r2SCAN+U predicts that copper tungstate (P2/c, monoclinic) (remark: the magnetic order is undecided) has a magnetic moment per atom of 0.17 Bohr magnetons per atom.
r2SCAN meta-GGA gives Ruddlesden-Popper Ba2ZrO4 a magnetic moment per atom of 0.00 Bohr magnetons per atom.
r2SCAN meta-GGA predicts that Cs2CdGe4 (Fddd, orthorhombic) has a magnetic moment per atom of 0.00 Bohr magnetons per atom.
r2SCAN meta-GGA gives MnNb12O11 (I4/mmm, tetragonal) (remark: the magnetic order is undecided) a magnetic moment per atom of 0.04 Bohr magnetons per atom.
r2SCAN meta-GGA predicts that FeGa4 (I-43d, cubic) has a magnetic moment per atom of 0.39 Bohr magnetons per atom.
r2SCAN+U predicts that Li8Mn3Ti4O15 (Cmc21, orthorhombic) has a magnetic moment per atom of 0.00 Bohr magnetons per atom.
r2SCAN+U predicts that CoPdZrO6 (Pca21, orthorhombic) (remark: the magnetic order is undecided) has a magnetic moment per atom of 0.11 Bohr magnetons per atom.
r2SCAN meta-GGA gives lithium pertechnetate (Cmcm, orthorhombic) a magnetic moment per atom of 0.00 Bohr magnetons per atom.